Calculated properties

Compound; Case; Theory; Remark; Mean phonon-defect scattering rate at 2 THz (force-constant perturbation only) [ns⁻¹]; Mean phonon-defect scattering rate at 3 THz (force-constant perturbation only) [ns⁻¹]; Mean phonon-defect scattering rate at 4 THz (force-constant perturbation only) [ns⁻¹]; Mean phonon-defect scattering rate at 6 THz (force-constant perturbation only) [ns⁻¹]; Mean phonon-defect scattering rate at 8 THz (force-constant perturbation only) [ns⁻¹]; Mean phonon-defect scattering rate at 12 THz (force-constant perturbation only) [ns⁻¹]
4H-silicon carbide; S replacing C, 4H, hexagonal carbon site, neutral charge state, defect density 1e20 cm⁻³; r²SCAN + T-matrix and Boltzmann transport; this method missed its lab check; 0.11; 0.61; 2.2; 20; 99; 93